First-principles data

At the HISS level, tetragonal calcium silver copper silicide (CaAgCuSi2) (I-4m2) (at 1.5 GPa) (remark: without LO-TO splitting) shows a highest-frequency Γ mode without LO–TO splitting of 466 cm^-1.
At the r²SCAN level, trigonal tantalum vanadium nitride (TaVN) (P-3m1) (on the lattice of TaNbN) shows a DOS near EF (about ±0.2 eV) of 0.628 states/eV per atom, an orientationally averaged unscreened plasma frequency of 4.469 eV, an in-plane Drude plasma frequency of 4.439 eV, a c-axis Drude plasma frequency of 4.528 eV, a (ρλ)_avg over directions of 11.55 10⁻¹⁶ Ω m² and an ab-plane ρ × λ of 11.18 10⁻¹⁶ Ω m².
According to PET-OMAD-S (machine-learned potential), orthorhombic TiIrCu intermetallic (Cmcm) has a softest optical mode frequency at q = 0 (negative if unstable) of 42.78 cm^-1.
According to GGA-PBEsol, tetragonal rubidium cesium silver phosphide (RbCsAg4P2) (I-4m2) has a K0 of 32 GPa.
According to GGA-PBEsol, orthorhombic TaPt intermetallic (Cmcm) (-3% biaxial strain in the (010) plane) has an atomic volume of 15.8 Å^3/atom.
According to HSE, ilmenite-type ZnTiO3 (R-3) (+2.4% biaxial strain in the (0001) plane, other dimensions held) has a calculated minimum direct band gap of 4.732 eV. Measurements on unstrained ZnTiO3 (R-3) find a band gap of 3.1 eV.
At the RS-DDH level, Y4Se3STe2 (C2) shows a calculated E_gap of 2.43 eV.
At the r²SCAN level, CdZnSeTe (P3m1) (-4.5% biaxial strain in the (0001) plane, other dimensions held) shows a calculated E_gap of 0.64 eV.